DFT results

formula  space group  system  method  remark  result
Si(CH3)3(OC(CH3)(CHC(CH3)(O)))* → Si(CH3)2(OC(CH3)(CHC(CH3)(O)))* + CH3* on the Co(0001) surface  -  -  RPBE//rev-vdW-DF2  DFT didn't follow the whole path; the reactant is unbound in this method, so this means little  intrinsic activation energy of the surface step, from the adsorbed reactant 1.61 eV
Mg-for-Si substitution at the (112)[1-10] symmetric tilt grain boundary in WSi2 with the C11b structure  -  0.82 nm² per solute atom  DFT-PBEsol  not checked against measurements  Rice-Wang change in work of separation per solute atom, solute at its most stable site on either fracture surface (negative if embrittling) -0.33 eV
bare β-Si3N4(0001)  -  Cl atom (bonded to Si, and to Si of the surface; Cl-Si 2.22 Å, Cl-surface Si 2.25 Å; one of 2 alike) of intact adsorbed SiHCl3, coverage 0.67 per nm²  r2SCAN+rVV10  the surface is metastable, as it has a lower form; at best metastable, as a reacted form is lower  vertical distance above the highest heavy atom of the adsorbate-free surface 1.5 Å
Nb atom occupying an Zr site in amorphous Zr41Si11N48  -  averaged over sites  DFT-r2SCAN  not checked against measurements; a learned potential made the glass; the electronic state varies in some hops; sites were chosen for an easy hop of the host's atom  vacancy-assisted diffusion activation energy measured from the Zr self-diffusion value (difference of migration barriers, less the binding to the vacancy) -0.03 eV
Al(C2H5)2Cp adsorbed on Al-terminated NiAl(100)  -  -  detailed balance with unit sticking on optB88-vdW//rev-vdW-DF2  the same calculation in rev-vdW-DF2 missed its lab check on binding energies; an adsorbate's ring lies on the surface, and has nearly left its metal  log10(k_des/s⁻¹) at 200 °C -11.9; log10(k_des/s⁻¹) at 300 °C -6.3; log10(k_des/s⁻¹) at 400 °C -2.4
monoclinic Ga2O3  -  calcium on the gallium site complexed with germanium on the gallium site, energetically preferred configuration in each charge state  DFT-r2SCAN  not checked against measurements  algebraically smallest eigenvalue of P_ij, the elastic dipole tensor, in the 0 charge state (positive if the crystal expands) 10.2 eV; median of the three elastic dipole tensor eigenvalues for the defect with charge 0 (positive when the crystal tends to expand) 12.5 eV; elastic dipole tensor, max. principal value (q = 0, > 0 for expansion) 15.4 eV
α-cristobalite SiO2(101) with 4.9 single silanols per nm²  -  band of the N-H stretch of NH bonded to Mo and N (mixed with the symmetric N-H stretch of weakly hydrogen-bonded NH2 bonded to N; one mode per cell) at the reacting site after the step O-MoCl4* + N2H4 → O-MoCl3(NHNH2)* + HCl (earlier: MoCl5 binds at O-H and loses Cl as HCl), 1.6 nm² cell  r2SCAN+rVV10  such values missed their lab check in r2SCAN+rVV10; the product may have lower forms  harmonic normal-mode frequency 3431 cm-1; harmonic frequency of the deuterated isotopologue (D replacing H) 2509 cm-1
amorphous In-Zn-O with In:Zn = 1:2  -  In atom (bonded to 6 O; 3.44 Å from the defect) at an O vacancy (charge +2; the missing O was bonded to 2 In and 2 Zn; nearest metals Zn at 1.7 Å, In at 2.2 Å, In at 2.3 Å, Zn at 2.9 Å and Zn at 3.2 Å)  HSE06 on r2SCAN geometries  such values missed their lab check, which had only other elements; a learned potential made the glass  ¹¹⁵In NQCC (C_Q) -161 MHz
isolated Ag adatom on Hf(0001) at an A step (square microfacet)  -  -  transition-state theory on PBEsol  the same calculation in r2SCAN+rVV10 missed its lab check on barriers  hopping rate per path for step descent at 25 °C 230 s⁻¹; hopping rate per path for step descent at 100 °C 21000 s⁻¹; hopping rate per path for step descent at 250 °C 3.8e+06 s⁻¹; hopping rate per path for step descent at 400 °C 6.6e+07 s⁻¹
(-111) surface of HfF4  -  top Hf atom (originally bonded to 6 F) carrying 2 NMe2 (the surface has 2 F fewer), lateral cell area of 1.78 nm²  r2SCAN+rVV10  a state may be metastable  atomic charge of Hf from Bader analysis 2.64 e; total Bader charge of the ligands -0.97 e; Δz(Hf), outward positive 0.05 Å; shortest bond distance from the Hf atom to the surface 2.12 Å; number of surface atoms still bonded to the Hf atom 4
bixbyite In2O3  Ia-3  aluminum on the indium site complexed with molybdenum on the indium site, energetically preferred configuration in each charge state  DFT-r2SCAN  one charge would lose its carrier to a band; not checked against measurements  (2+/+) thermodynamic transition level above the valence band edge 1.79 eV; pressure dependence of the (+2/+1) level above E_V, d(E_T − E_V)/dP -22 meV/GPa; shift per unit pressure of the (+2/+1) trap depth measured from the conduction band edge, E_C − E_T 56 meV/GPa
4H-SiC  P6_3mc  germanium on the silicon site complexed with oxygen on the carbon site, 4H polytype, charge +1, spin 1/2, on the hexagonal site of C and the quasi-cubic site of Si, about Cs symmetry, nucleus: Si with 4 C at 1.86 to 1.89 Å, 2.96 Å from the atom with the most spin  DD-PBE0 on HSE06 geometries  -  spin density integrated over the atom's Voronoi cell 0.025 electrons
reaction AlH(CH3)2* → Al(CH3)2* + H* on Al-terminated γ-TiAl(110) precovered with 3.7 CH3CH(CH3)O per nm²  -  simulation cell of 1.37 nm² in the surface plane  RPBE//rev-vdW-DF2  the layer rearranges into a higher form than its reference, and a lower one may exist; the search may have missed a lower arrangement of the layer; the barrier may be far too high, as the top wasn't joined to the reactant; any barrier to entering the layer is left out; no saddle, as the path falls straight to the products; further bonds break past the saddle  barrier along the proposed path, relative to the gas-phase reactant 0.61 eV
short-circuited Mo(110)/Pca2_1-Hf0.5Zr0.5O2(001)/Mo(110) heterostructure  -  8-cation-plane ordered-alloy film, bcc Mo electrodes strained to the film's in-plane lattice, abrupt monodomain model, P referenced to cubic fluorite, top electrode's interfacial plane replaced by Ti, polarization directed away from the top interface  TASK on r2SCAN+rVV10 geometries  not checked against measurements  ΔΦ_Bn at the top interface vs. the unmodified interface -0.60 eV
Pt at the coincidence interface of Mo(110) with β-Si3N4(0001)  -  one solute atom per 1.05 nm², matched at 15:2 surface cells, rotated by 19.5°, Si3N4 strained by 3.6% and 1.5%  RPBE  not checked against measurements; an idealized interface, with no sites tried inside the Si3N4  ΔE_seg for the most stable segregation site, bulk Mo substitutional reference (negative = attractive) -1.77 eV
bilayer of α-In2Se3-type In2Te3 (fourfold side down) on α-In2Se3-type In2Te3 (fourfold side up) in AcBbA CbBaC stacking  -  stacking order: bottom → top, anions: uppercase  optB86b-vdW  not checked against measurements; a layer's own planes begin to slip between the stable stackings; sensitive to the choice of valence shells  energy relative to AcBbA BaAcB stacking -14.91 meV per unit cell
monoclinic ZrO2  -  silicon on the zirconium site complexed with interstitial oxygen, charge +1, spin 1/2, about C1 symmetry, nucleus: Si with 6 O at 1.73 to 1.87 Å, part of the defect, 1.85 Å from the atom with the most spin  DD-PBE0 on HSE06 geometries  -  spin density integrated over the atom's Voronoi cell -0.006 electrons
an Al vacancy near the interface of pseudomorphic Al0.25Ga0.75N on GaN(0001)  -  1.6 Å into the Al0.25Ga0.75N from interface 1, the Ga face, (0001), of GaN against Al0.25Ga0.75N, at a site bonded to 4 N, Fermi level at the VBM of GaN, against fcc Al  DFT-r2SCAN  one site in one model; the defect moves or rebonds away from this site; not checked against measurements  defect formation energy E_f for q = +4 9.22 eV; defect formation energy E_f for q = +3 8.92 eV; defect formation energy E_f for q = +2 9.31 eV
amorphous In-Ga-O with In:Ga = 1:2  -  O atom (bonded to 1 In and 2 Ga; 2.47 Å from the defect) at an O vacancy (charge 0; the missing O was bonded to 2 In and 2 Ga; nearest metals Ga at 1.5 Å, In at 1.8 Å, In at 2.2 Å, Ga at 2.5 Å and Ga at 3.7 Å)  LAK on r2SCAN geometries  such values missed their lab check; a learned potential made the glass  ¹⁷O QCC (C_Q) 4.59 MHz
HfZrO4  Pc  gallium on the hafnium site complexed with titanium on the hafnium site, ordered phase of the alloy, minimum-energy defect configuration at each q  DFT-HSE06  the pair may not be bound; the supercell may bias an open shell's anisotropy; not checked against measurements  P_min (q = -3, E_F at VBM), lowest principal value of the elastic dipole tensor P_ij (P > 0 for expansion) 1.8 eV; P_2 (principal elastic dipole components ordered P_1 ≤ P_2 ≤ P_3, positive = expansive), q = -3, E_F = E_VBM 6.9 eV; largest elastic dipole eigenvalue at charge -3, Fermi energy at the valence-band maximum (positive if the lattice expands) 12.4 eV
amorphous In-Zn-O with In:Zn = 1:1  -  Zn atom (bonded to 4 O; 3.62 Å from the defect) at an O vacancy (charge 0; the missing O was bonded to 1 In and 2 Zn; nearest metals Zn at 1.7 Å, In at 1.8 Å, Zn at 2.3 Å, Zn at 3.4 Å and Zn at 3.5 Å)  LAK on r2SCAN geometries  such values missed their lab check; a learned potential made the glass; the structure isn't a minimum in HSE06  ⁶⁷Zn quadrupolar coupling constant C_Q -26.8 MHz
short-circuited Rh/o-Hf0.5Zr0.5O2/Rh heterostructure (polar Pca2_1 phase, all layers (111)-oriented)  -  6 cation planes thick, ordered alloy, fcc Rh strained to fit the film, abrupt single-domain model, polarization counted from cubic fluorite, with 1 O added for each outermost cation at its top interface, polarized toward the top interface, planes counted from the interface that the polarization points away from  r2SCAN+rVV10  not checked against measurements  mean cation Bader charge q_Bader in cation plane 1 2.60 e; mean cation Bader charge q_Bader in cation plane 2 2.67 e; mean cation Bader charge q_Bader in cation plane 3 2.67 e; mean cation Bader charge q_Bader in cation plane 4 2.67 e; mean cation Bader charge q_Bader in cation plane 5 2.67 e; mean cation Bader charge q_Bader in cation plane 6 2.66 e
N on O's site with added H near the interface of amorphous Al2O3 on β-Ga2O3(-201)  -  depth 1.1 Å in β-Ga2O3 (from interface 1)  HISS  one site in one model; a metastable level in HSE06; the passivant doesn't stay bonded at the defect; its depth differs with its charge; the same calculation in HSE06 missed its lab check  (+1/0) trap energy level above the β-Ga2O3 valence band (E_T − E_V) 1.79 eV
V_O containing one H in amorphous Al_1Sn_2Zn_4O_x  -  E_F = E_C, 6 sampled sites capable of trapping electrons  HISS  a learned potential made the glass; not checked against measurements  fraction of sites for which q = +1 is the stable charge state 67 %; fraction of sites for which q = -1 is the stable charge state 33 %